Simulation summary

formula	symmetry	case	functional	remark	result
HfO2 in the orthorhombic Pbcn structure with 6.25% Pr on the cation sublattice and 1.56% charge-compensating vacancies on the O sublattice	-	stress-free, one quasi-random Hf30Pr2O63 cell	r²SCAN	not checked against measurements	shortest edge of the pseudocubic cell 4.960 Å; middle edge of the pseudocubic cell 5.239 Å; longest edge of the pseudocubic cell 5.713 Å
bilayer GaS (parallel, AbbA BccB → AbbA CaaC sliding)	-	sites lettered from the bottom, anions in capitals	optB86b-vdW	not checked against measurements; this method probably binds layers somewhat too strongly	interlayer binding energy 19.13 meV/Å²; sliding barrier 13.56 meV per unit cell; sliding barrier per area 1.213 meV/Å²
bare α-Al2O3(1-102)	-	C atom (bonded to 3 H and C) of intact adsorbed EtSH, coverage 0.82 per nm²	r²SCAN ΔSCF on r²SCAN+rVV10 geometries	not checked against measurements; at best metastable, as a reacted form is lower	core-level C 1s binding-energy shift (relative to C bonded to 3 H and C in gaseous EtSH) -0.33 eV; initial-state part of the C 1s shift (relative to C bonded to 3 H and C in gaseous EtSH) 0.91 eV; final-state (screening) part of the C 1s shift (relative to C bonded to 3 H and C in gaseous EtSH) -1.24 eV
HfZrO4	Pc	Y on Zr's site, net spin 2 μB at charge +1 and 1 μB at charge 0	DD-r²SCAN	the same atoms are lower as another defect; such values missed their lab check	effective phonon energy (charge +1, along the +1/0 configuration coordinate) 30 meV; relaxation energy (charge 0, from the geometry of charge +1) 1.29 eV; Huang Rhys factor (charge 0, from the geometry of charge +1) 34; effective phonon energy (charge 0, along the +1/0 configuration coordinate) 33 meV; emission width at 0 K (electron capture at charge +1) 0.55 eV
gaseous Al(SH)3	-	name: tris(sulfanyl)aluminium	binary-encounter-Bethe (BEB) theory on G0W0 levels//ωB97X-D3(BJ)	this method missed its lab check	peak total electron-impact ionization cross section 15.5 Å²
α-cristobalite SiO2(101) surface with a single-silanol density of 4.9 nm⁻²	-	reaction O-WF5* + N2H4 → O-WF4(NHNH2)* + HF (co-reactant's ligand exchange; following O-H* + WF6 → O-WF5* + HF; the grafted W is bonded to one O of the surface), 1.63 nm² cell	r²SCAN+rVV10	not checked against measurements	adsorption energy before reaction (negative if bound) -1.12 eV; reaction energy (from the separated reactants to the separated products) 0.33 eV; reaction energy (from the separated reactants to the separated products, at the best site found) -0.28 eV; reaction energy (from the separated reactants to the adsorbed products, before desorption) -0.16 eV; desorption energy of the gaseous product 0.48 eV
ferroelectric lithium metaniobate	-	vanadium incorporated on the Nb sublattice	HSE06	a further charge may be stable; the carriers may be the host's own; a charge may not be stable; this method missed its lab check	highest stable charge 4 e
gaseous ZnCl(acac)	-	name: (acetylacetonato)chlorozinc	binary-encounter-Bethe (BEB) theory on G0W0 levels//ωB97X-D3(BJ)	not checked against measurements	total electron-impact ionization cross section at 70 eV 20.4 Å²; total electron-impact ionization cross section at 100 eV 20.4 Å²; total electron-impact ionization cross section at 200 eV 17.2 Å²; total electron-impact ionization cross section at 500 eV 10.7 Å²; total electron-impact ionization cross section at 1000 eV 6.72 Å²